Task: estimate the DFT (r2SCAN) result for an O atom (bonded to 2 In and 2 Zn at 1.98 to 2.18 Å) in amorphous In-Ga-Zn-O (In:Ga:Zn = 5:1:6) (pristine structure from quench run 4) (remark: such values missed their lab check; a learned potential made the glass).
Answer: C_Q(¹⁷O) 3.48 MHz and asymmetry parameter η of the electric field gradient tensor 0.14

Q: What does DFT (r2SCAN) give for an O atom (bonded to 2 In and 1 Zn; 3.33 Å from the defect) at interstitial H (charge +1; as a hydroxyl; nearest metals Ga at 2.4 Å, In at 2.6 Å, Zn at 2.6 Å, Ga at 2.8 Å and In at 3.1 Å) in amorphous In-Ga-Zn oxide (In:Ga:Zn = 3:2:1) (remark: such values missed their lab check; a learned potential made the glass)?
A: The C_Q(¹⁷O) is 5.77 MHz and the asymmetry parameter η of the electric field gradient tensor is 0.45.

Q: What does HSE06 on r²SCAN geometries give for an O atom (neighbours Ga at 1.81 Å (which has 4 O), In at 2.06 Å (6 O), In at 2.30 Å (6 O); 2.9 Å from the defect) at an O vacancy (charge 0; the missing O was bonded to 1 In and 2 Ga; nearest metals Ga at 1.6 Å, In at 2.2 Å, Ga at 3.1 Å, Ga at 3.7 Å and In at 3.8 Å) in amorphous ternary oxide containing indium and gallium in a mole ratio of 1 to 1 (remark: such values missed their lab check; a learned potential made the glass)?
A: The C_Q(¹⁷O) is 6.02 MHz and the asymmetry parameter η of the electric field gradient tensor is 0.58.

Q: What does LAK on r²SCAN geometries give for an O atom (of a hydroxyl; neighbours Ga at 1.97 Å (which has 5 O), In at 2.15 Å (6 O); H at 0.975 Å; 0.98 Å from the defect) at interstitial H (charge -1; as a hydroxyl; nearest metals Zn at 2.2 Å, Zn at 2.3 Å, Ga at 2.4 Å, In at 2.7 Å and In at 3.0 Å) in amorphous InGaZnO4 (remark: such values missed their lab check; a learned potential made the glass; it may ionize in a larger cell; metals trap two of the electrons, and in HSE06 such forms are almost never as stable as charge +1; includes a lasting rearrangement of the glass; the sign means little, as η is near 1)?
A: The C_Q(¹⁷O) is 5.52 MHz and the asymmetry parameter η of the electric field gradient tensor is 0.99.

Q: What does DFT (r2SCAN) give for an O atom (bonded to 4 In; 2.67 Å from the defect) at an O vacancy holding two H (charge 0; as two H on metals; the missing O was bonded to 4 In; nearest metals In at 1.8 Å, In at 2.4 Å, In at 2.5 Å, In at 3.1 Å and In at 3.7 Å) in amorphous In2O3 (remark: such values missed their lab check; a learned potential made the glass)?
A: The C_Q(¹⁷O) is 3.90 MHz and the asymmetry parameter η of the electric field gradient tensor is 0.17.

Task: estimate the r²SCAN with semicore states result for an O atom (bonded to 2 In and 1 Zn at 1.88 to 2.17 Å) in amorphous In-Ga-Zn-O (In:Ga:Zn = 2:1:2) (pristine structure from quench run 1) (remark: such values missed their lab check; a learned potential made the glass).
Answer: C_Q(¹⁷O) 2.75 MHz

Task: estimate the HSE06 on r²SCAN geometries result for an O atom (bonded to 1 Ga and 2 Zn; to 1 In, 1 Ga and 2 Zn without the defect; 2.64 Å from the defect) at interstitial H (charge +1; as a hydroxyl; nearest metals Zn at 2.4 Å, Zn at 2.5 Å, In at 2.6 Å, Zn at 2.7 Å and Zn at 3.0 Å) in amorphous In-Ga-Zn-O (In:Ga:Zn = 1:3:2) (remark: such values missed their lab check; a learned potential made the glass).
Answer: C_Q(¹⁷O) 4.68 MHz

Task: estimate the LAK on r²SCAN geometries result for an O atom (neighbours Zn at 1.93 Å (which has 4 O), Zn at 2.00 Å (4 O), Zn at 2.07 Å (3 O), In at 2.10 Å (5 O); 2.45 Å from the defect) at an O vacancy holding one H (charge +1; as H on metal; the missing O was bonded to 3 In and 1 Zn; nearest metals Zn at 2.0 Å, In at 2.1 Å, In at 2.2 Å, In at 2.7 Å and Zn at 2.8 Å) in amorphous In-Zn oxide (In:Zn = 1:3) (remark: such values missed their lab check; a learned potential made the glass).
Answer: C_Q(¹⁷O) 1.58 MHz and asymmetry parameter η of the electric field gradient tensor 0.47

Task: estimate the HSE06 on r²SCAN geometries result for an O atom (neighbours Ga at 1.82 Å (which has 4 O), Ga at 1.89 Å (5 O), In at 2.09 Å (5 O); 2.66 Å from the defect) at an O vacancy (charge 0; the missing O was bonded to 1 In, 2 Ga and 1 Zn; nearest metals Ga at 1.6 Å, In at 1.7 Å, Ga at 2.5 Å, Zn at 2.6 Å and In at 3.8 Å) in amorphous In-Ga-Zn-O (In:Ga:Zn = 1:2:1) (remark: such values missed their lab check; a learned potential made the glass).
Answer: C_Q(¹⁷O) 6.09 MHz and asymmetry parameter η of the electric field gradient tensor 0.33

Task: estimate the LAK on r²SCAN geometries result for an O atom (bonded to 2 In and 2 Zn at 2.00 to 2.26 Å) in amorphous In-Ga-Zn-O (In:Ga:Zn = 3:1:2) (pristine structure from quench run 4) (remark: such values missed their lab check; a learned potential made the glass).
Answer: C_Q(¹⁷O) 2.36 MHz

Task: estimate the LAK on r²SCAN geometries result for an O atom (bonded to 3 Ga; 3.17 Å from the defect) at an O vacancy (charge +2; the missing O was bonded to 1 In and 2 Ga; nearest metals In at 2.2 Å, Ga at 2.7 Å, Ga at 2.8 Å, In at 3.3 Å and Ga at 3.5 Å) in amorphous In-Ga-Zn-O (In:Ga:Zn = 1:4:1) (remark: such values missed their lab check; a learned potential made the glass).
Answer: C_Q(¹⁷O) 3.95 MHz

Task: estimate the DFT (r2SCAN) result for an O atom (bonded to 3 In and 1 Ga at 2.07 to 2.23 Å) in amorphous In-Ga oxide (In:Ga = 2:1) (defect-free, quenched sample 2) (remark: such values missed their lab check; a learned potential made the glass).
Answer: C_Q(¹⁷O) -2.15 MHz and asymmetry parameter η of the electric field gradient tensor 0.70

Task: estimate the HSE06 on r²SCAN geometries result for an O atom (bonded to 2 In and 2 Zn; 2.70 Å from the defect) at an O vacancy holding one H (charge +1; as H on metal; the missing O was bonded to 4 In; nearest metals In at 1.9 Å, In at 2.2 Å, In at 2.5 Å, Zn at 2.9 Å and In at 2.9 Å) in amorphous ternary oxide containing indium and zinc in a mole ratio of 1 to 2 (remark: such values missed their lab check; a learned potential made the glass).
Answer: C_Q(¹⁷O) -1.22 MHz

Q: What does r²SCAN with semicore states give for an O atom (bonded to 2 In and 1 Zn at 2.05 to 2.14 Å) in amorphous ternary oxide containing indium and zinc in a mole ratio of 1 to 1 (pristine structure from quench run 1) (remark: such values missed their lab check; a learned potential made the glass)?
A: The C_Q(¹⁷O) is 5.10 MHz.

Q: What does LAK on r²SCAN geometries give for an O atom (bonded to 3 In; 2.66 Å from the defect) at interstitial H (charge +1; as a hydroxyl; nearest metals Zn at 2.4 Å, In at 2.5 Å, Zn at 2.5 Å, In at 2.6 Å and In at 2.6 Å) in amorphous In-Ga-Zn oxide (In:Ga:Zn = 4:2:3) (remark: such values missed their lab check; a learned potential made the glass)?
A: The C_Q(¹⁷O) is 5.65 MHz.

Task: estimate the HSE06 on r²SCAN geometries result for an O atom (bonded to 3 In and 1 Ga at 1.88 to 2.25 Å) in amorphous In-Ga-Zn-O (In:Ga:Zn = 5:1:3) (pristine structure from quench run 2) (remark: such values missed their lab check; a learned potential made the glass).
Answer: C_Q(¹⁷O) 2.38 MHz

Q: What does DFT (r2SCAN) give for an O atom (bonded to 3 Ga; 3.88 Å from the defect) at interstitial H (charge -1; as H on metal; nearest metals Ga at 1.6 Å, Ga at 2.5 Å, Ga at 2.6 Å, Ga at 2.8 Å and Ga at 3.7 Å) in amorphous Ga2O3 (remark: such values missed their lab check; a learned potential made the glass; usually not the lowest form at this charge; includes a lasting rearrangement of the glass)?
A: The C_Q(¹⁷O) is 6.21 MHz and the asymmetry parameter η of the electric field gradient tensor is 0.55.

Task: estimate the DFT (r2SCAN) result for an O atom (bonded to 3 In; to 3 In and 1 Zn without the defect; 3.91 Å from the defect) at interstitial H (charge +1; as a hydroxyl; nearest metals Zn at 2.5 Å, Zn at 2.7 Å, Ga at 2.8 Å, In at 2.8 Å and In at 2.9 Å) in amorphous In-Ga-Zn-O (In:Ga:Zn = 2:2:1) (remark: such values missed their lab check; a learned potential made the glass).
Answer: C_Q(¹⁷O) 4.65 MHz and asymmetry parameter η of the electric field gradient tensor 0.17

Q: What does DFT (r2SCAN) give for an O atom (bonded to 2 In, 1 Ga and 1 Zn; 3.96 Å from the defect) at an O vacancy (charge +2; the missing O was bonded to 1 In and 2 Ga; nearest metals Ga at 2.0 Å, In at 2.1 Å, Ga at 2.3 Å, Zn at 2.7 Å and In at 3.4 Å) in amorphous In-Ga-Zn-O (In:Ga:Zn = 3:1:1) (remark: such values missed their lab check; a learned potential made the glass)?
A: The C_Q(¹⁷O) is -2.46 MHz and the asymmetry parameter η of the electric field gradient tensor is 0.89.

Task: estimate the HSE06 on r²SCAN geometries result for an O atom (bonded to 3 Ga at 1.87 to 1.93 Å) in amorphous In-Ga oxide (In:Ga = 3:1) (defect-free, quenched sample 2) (remark: such values missed their lab check; a learned potential made the glass).
Answer: C_Q(¹⁷O) 7.50 MHz

Q: What does HSE06 on r²SCAN geometries give for an O atom (neighbours Ga at 1.84 Å (which has 3 O), Zn at 1.98 Å (4 O), Zn at 2.01 Å (4 O), Zn at 2.26 Å (5 O); 2.86 Å from the defect) at an O vacancy (charge 0; the missing O was bonded to 2 Ga and 1 Zn; nearest metals Ga at 1.4 Å, Ga at 1.6 Å, Zn at 1.7 Å, Zn at 3.3 Å and Zn at 3.4 Å) in amorphous Ga-Zn oxide (Ga:Zn = 1:5) (remark: such values missed their lab check; a learned potential made the glass)?
A: The C_Q(¹⁷O) is 3.73 MHz and the asymmetry parameter η of the electric field gradient tensor is 0.24.

Q: What does LAK on r²SCAN geometries give for an O atom (bonded to 3 In and 1 Zn at 1.95 to 2.26 Å) in amorphous In-Ga-Zn-O (In:Ga:Zn = 4:1:1) (pristine structure from quench run 3) (remark: such values missed their lab check; a learned potential made the glass)?
A: The C_Q(¹⁷O) is -1.87 MHz.

Task: estimate the HSE06 on r²SCAN geometries result for an O atom (bonded to 2 In, 1 Ga and 1 Zn; 3.92 Å from the defect) at interstitial H (charge -1; as H on metal; nearest metals Zn at 1.7 Å, Zn at 1.7 Å, In at 2.8 Å, Ga at 3.0 Å and Zn at 3.4 Å) in amorphous In-Ga-Zn-O (In:Ga:Zn = 1:1:4) (remark: such values missed their lab check; a learned potential made the glass; usually not the lowest form at this charge).
Answer: C_Q(¹⁷O) 4.26 MHz

Task: estimate the LAK on r²SCAN geometries result for an O atom (bonded to 4 Zn; 3.02 Å from the defect) at an O vacancy (charge 0; the missing O was bonded to 1 In and 3 Zn; nearest metals Zn at 1.7 Å, Zn at 1.8 Å, Zn at 2.1 Å, In at 2.2 Å and Zn at 2.9 Å) in amorphous ternary oxide containing indium and zinc in a mole ratio of 1 to 5 (remark: such values missed their lab check; a learned potential made the glass; it may ionize in a larger cell).
Answer: C_Q(¹⁷O) -2.43 MHz

Q: What does HSE06 on r²SCAN geometries give for an O atom (bonded to 1 In and 2 Zn; to 1 In and 3 Zn without the defect; 3.83 Å from the defect) at interstitial H (charge +1; as a hydroxyl; nearest metals In at 2.3 Å, Zn at 2.5 Å, In at 2.6 Å, Zn at 3.0 Å and In at 3.1 Å) in amorphous In-Ga-Zn oxide (In:Ga:Zn = 2:1:3) (remark: such values missed their lab check; a learned potential made the glass)?
A: The C_Q(¹⁷O) is 4.19 MHz.

Q: What does HSE06 on r²SCAN geometries give for an O atom (bonded to 2 Ga and 1 Zn at 1.84 to 2.12 Å) in amorphous In-Ga-Zn oxide (In:Ga:Zn = 1:3:6) (defect-free, quenched sample 2) (remark: such values missed their lab check; a learned potential made the glass)?
A: The C_Q(¹⁷O) is -4.75 MHz.

Task: estimate the DFT (r2SCAN) result for an O atom (bonded to 1 Ga and 2 Zn; 3.32 Å from the defect) at an O vacancy (charge +2; the missing O was bonded to 1 Ga and 2 Zn; nearest metals Zn at 2.4 Å, Zn at 2.5 Å, Ga at 3.0 Å, Zn at 3.6 Å and Zn at 3.6 Å) in amorphous In-Ga-Zn oxide (In:Ga:Zn = 1:1:2) (remark: such values missed their lab check; a learned potential made the glass).
Answer: C_Q(¹⁷O) 5.72 MHz and asymmetry parameter η of the electric field gradient tensor 0.39

Task: estimate the DFT (r2SCAN) result for an O atom (bonded to 3 Ga at 1.85 to 1.90 Å) (the lower in coupling of 2 such) in amorphous In-Ga-Zn oxide (In:Ga:Zn = 2:3:1) (defect-free, quenched sample 1) (remark: such values missed their lab check; a learned potential made the glass).
Answer: C_Q(¹⁷O) 5.32 MHz and asymmetry parameter η of the electric field gradient tensor 0.32